AlSiCN (space group Pmn2_1) by fully quasi-harmonic phonons in HSE06 (with r²SCAN's k-mesh correction) -> mean linear thermal expansion at 300 K in the full quasi-harmonic approximation by HSE06 2.7 10⁻⁶/K